| Compound | System | Method | Remark | Result |
|---|---|---|---|---|
| gas-phase dissociative electron attachment e⁻ + SnMe2(OMe) → SnMe(OMe)⁻ + CH3 | - | B2GP-PLYP-D3(BJ)//ωB97X-D3(BJ) | not checked against measurements | 0 K thermochemical threshold energy 0.52 eV |
| amorphous mixed oxide of indium, gallium and zinc in the atomic proportions 1:3:6 | Ga atom (bonded to 4 O; 3.54 Å from the defect) at an O vacancy (charge 0; the missing O was bonded to 1 In, 1 Ga and 1 Zn; nearest metals Ga at 1.7 Å, In at 1.8 Å, Zn at 2.5 Å, Zn at 3.3 Å and Zn at 3.5 Å) | LAK on r2SCAN geometries | such values missed their lab check; a learned potential made the glass | C_Q(⁷¹Ga) 15.3 MHz |
| Ce-substituted HfO2 with the tetragonal P42/nmc structure and an Ce cation fraction of 6.25% | clamped to the polar phase's (111) plane at +2% biaxial strain, in its own lowest orientation, one quasi-random Hf30Ce2O64 cell | r2SCAN+rVV10 | the tetragonal cell is distorted, and is tetragonal only on average | ⟨Z*⟩ of Ce 5.38 e; ⟨Z*⟩ of Hf 5.21 e; ⟨Z*⟩ of O -2.61 e |
| gaseous AlCl2Br | - | PBE0-D3(BJ) | - | permanent dipole moment 0.25 D; orbital energy of the HOMO -8.96 eV; calculated ε_LUMO − ε_HOMO 7.39 eV; zero-point vibrational correction 11.6 kJ/mol; standard absolute molar entropy, 298 K 334 J/(mol K); ω of the strongest IR band (harmonic) 564 cm⁻¹ |